crystal, space group, case, method, remark, result
CaZnSSe, P-4m2, -, WC, doubtful: it includes the strain energy of another functional's geometry, E_f -1.2 eV/atom
tetragonal ordered Sc₀.₂₅Ga₀.₂₅Al₀.₅N, P4̄2m, +1% equibiaxial strain in (001), r²SCAN+rVV10, -, mean atomic volume 12 Å³/atom